Computed values

monoclinic Ga₂O₃ was studied in fully quasi-harmonic phonons in HSE06 (with r²SCAN's k-mesh correction), where its mean linear thermal expansivity at T = 300 K from fully quasi-harmonic HSE06 phonons equals 5.3 ppm/°C. Experimentally, Ga2O3 (C2/m) has a linear thermal expansion coefficient of 7 10⁻⁶/K.
Within fully quasi-harmonic phonons in HSE06 (with r²SCAN's k-mesh correction), orthorhombic GaLaO₃ (space group Pnma, No. 62) is found to have a mean linear thermal expansivity at T = 300 K from fully quasi-harmonic HSE06 phonons of 7.7 ppm/°C. As measured, it has a linear thermal expansion coefficient of 10 10⁻⁶/K (orthorhombic perovskite).
Bi₂W₃O₁₆Te₂ (space group C2/c, No. 15) was studied in fully quasi-harmonic phonons in HSE06 (with r²SCAN's k-mesh correction), where its mean linear thermal expansivity at T = 300 K from fully quasi-harmonic HSE06 phonons equals 9.5 ppm/°C.